| compound | space group | system | measured | method | remark | result |
|---|---|---|---|---|---|---|
| Zn2Pb2GeO8 | #12 | - | - | r²SCAN | doubtful | hole mass (harmonic mean over directions) 3.199 m_e |
| PbGe4O9 | C2 | +3.6% uniaxial strain along [100], other dimensions held | - | r²SCAN | - | mean distance to the nearest neighbour 1.815 Å; shortest distance from Ge to its first shell of neighbours 1.742 Å; longest distance from Ge to its first shell of neighbours 1.971 Å |
| Y3C | #166 | at 1 gigapascals | - | r²SCAN | - | change in volume -1.748 % |
| ordered PbAl0.5Ga0.5SnH | #156 | - | - | MACE-MPA-0 (machine-learned potential) | - | lowest optical phonon at the zone centre (negative if imaginary) -37.96 cm⁻¹ |
| NaCl-type SnTe | - | +1.5% axial strain along [111] at fixed cross-section | unstrained SnTe (Fm-3m): refractive index 6.5 | vdW-DF-cx | - | reflectance at 589 nm 72.95 %; refractive index at 589 nm 3.285; extinction coefficient at 589 nm 5.497; refractive index at 193 nm 1.508; extinction coefficient at 193 nm 2.087 |
| Ba2FeTaO6 | #123 | - | - | r²SCAN | not the ground state; doubtful: the k-mesh, or the interpolation on it, may be too coarse | largest spin moment on one atom 3.980 μB |
| Sn4CSi3 | #38 | biaxially strained by +0.5% in the (001) plane | - | r²SCAN | - | lattice constant a 4.091 Å; lattice constant b 8.270 Å; lattice constant c 11.55 Å; density 4.855 g/cm³; mean distance to the nearest neighbour 2.325 Å; shortest distance from C to its first shell of neighbours 2.249 Å |
| MoNi9As2 | #123 | +3.6% biaxial strain parallel to (110), zero out-of-plane strain | - | SevenNet-l3i5 (machine-learned potential) | - | energy relative to the unstrained cell 31.54 meV/atom; mean in-plane stress, positive in tension 10.85 GPa |
| In2GaAlP4 | R3m | - | - | LDA | doubtful: it includes the strain energy of another functional's geometry | formation energy -0.32 eV per atom |
| Mn3FeB3C | #6 | - | - | TASK | - | density of states within about 0.2 eV of the Fermi level 0.341 states/eV per atom; spin polarisation near the Fermi level 13.48 %; largest spin moment on one atom 2.773 μB |
| chalcopyrite MgGeP2 | - | - | - | PET-MAD-S 1.6 (machine-learned potential) | - | volume 22.2 Å³ per atom |
| In2HfC | #194 | - | - | PET-OMAD-S (machine-learned potential) | doubtful: it relaxed to a cell whose proportions differ from the given one's by over 8%; without LO-TO splitting | highest zone-center phonon frequency 517 cm⁻¹ |
| Ge2H12B2N2 | #14 | - | - | r2SCAN+rVV10 | doubtful | hole mass (harmonic mean over directions) 2.151 m_e |
| NaCl-type NpBi | - | - | - | HSE12s | - | net magnetic moment 1.94 μB per atom |
| Ba2Ca2Zn2AsPBi2 | Cm | at 3 GPa | - | r²SCAN | - | volume 27.7 Å³ per atom |
| C12H36Cl12O6S6Tc3 | #2 | - | - | BEEF-vdW | - | volume 14.7 Å³ per atom |
| RbKZnS | #216 | - | - | r²SCAN | - | hole mass (harmonic mean over directions) 0.726 m_e; shear modulus (Hill average) 9.45 GPa; Young's modulus (Hill average) 24.43 GPa; elastic constant C11 29.42 GPa; elastic constant C12 14.71 GPa |
| Pt2Ni3B2 | #12 | - | - | MACE-MPA-0 (machine-learned potential) | - | lowest optical phonon at the zone centre (negative if imaginary) 84.18 cm⁻¹ |
| ordered PbMg0.5Zn0.5S2 | #25 | - | - | HSEsol | - | calculated smallest direct gap 1.818 eV |
| MgSc2Rh | #123 | - | - | LDA | - | lowest optical phonon at the zone centre (negative if imaginary) 131.8 cm⁻¹ |
| ordered Tl2S0.5Se0.5 | #12 | - | - | rVV10 | - | formation energy -0.37 eV per atom |
| InGaAlSb3 | P3m1 | - | - | PBE0 | - | calculated smallest direct gap 1.033 eV |
| pyrite-type GeN2 | - | biaxially strained by +1% in the (001) plane | - | MS2 | - | mean electron effective mass 0.51 electron masses |
| Cu3AuSn6 | #166 | [0001] axis strained uniaxially by -3% | - | HISS | - | volume 21.3 Å³ per atom |
| Fe2Co5Ni | #139 | - | - | r²SCAN | - | density of states within about 0.2 eV of the Fermi level 0.554 states/eV per atom; spin polarisation near the Fermi level -57.76 %; largest spin moment on one atom 2.899 μB; orbital moment of the most magnetic element 0.049 μB |
| NaZrPO5 | #15 | +3.6% biaxial strain parallel to (001), zero out-of-plane strain | - | r²SCAN | - | onset of strong absorption (10 per μm) 5.043 eV; reflectance at 589 nm 8.201 %; refractive index at 589 nm 1.803; extinction coefficient at 589 nm 0.000; refractive index at 193 nm 1.578; extinction coefficient at 193 nm 0.649 |
| MoRhNiAg | #99 | - | - | PBEsol | - | density 10.95 g/cm³; mean distance to the nearest neighbour 2.592 Å; lattice constant a 2.646 Å; lattice constant c 7.916 Å; mean distance from the Mo site to its 12 nearest neighbours 2.720 Å |
| CaMgCo4 | F-43m | -0.75% uniaxial strain along [001] | - | PBEsol | - | density of states within about 0.2 eV of the Fermi level 1.220 states/eV per atom; spin polarisation near the Fermi level -73.36 %; largest spin moment on one atom 1.479 μB; magnetocrystalline anisotropy (positive for an easy axis) -0.013 meV/atom; magnetocrystalline anisotropy per volume (positive for an easy axis) -0.156 MJ/m³; orbital moment of the most magnetic element 0.095 μB |
| In5GaP3Sb3 | #156 | - | - | SevenNet-0 (machine-learned potential) | - | elastic constant C44 10.38 GPa; Poisson's ratio (Hill average) 0.352; Vickers hardness (empirical estimate) 1.997 GPa; longitudinal speed of sound in a polycrystal 3.389 km/s; transverse speed of sound in a polycrystal 1.620 km/s; elastic Debye temperature 174.1 K |
| Hf2GeSiO8 | P-4m2 | +1% biaxial strain in the (001) plane | - | PBEsol | - | lattice constant a 3.799 Å; lattice constant c 9.857 Å; density 6.838 g/cm³; mean distance to the nearest neighbour 1.884 Å; shortest distance from Si to its first shell of neighbours 1.732 Å; longest distance from Si to its first shell of neighbours 1.919 Å |
| C12H16Cl2AuN4O2 | #2 | at 2 gigapascals | - | r2SCAN+D3(BJ) | - | volume 9.0 Å³ per atom |
| Co2NiCu | #11 | - | - | r²SCAN | - | formation energy 0.07 eV per atom |